Simulation summary

ScNi4B [P6/mmm], partner: Ru(0001)
functional: r2SCAN
r2SCAN work of adhesion to Ru(0001): 4.80 J/m²